Calculated properties

Q: What does MACE-MPA-0 (machine-learned potential) give for Ge$_{4}$S$_{7}$O (Cm) (remark: doubtful: it includes the strain energy of another functional's geometry)?
A: The energy of mixing from GeS2 and GeO2 in the P63mc structure is 64.56 meV/atom.

Q: What does BEEF-vdW give for Ge$_{2}$SO$_{3}$ (Cm)?
A: The energy of mixing from GeS2 and GeO2 in the P63mc structure is 102.2 meV/atom.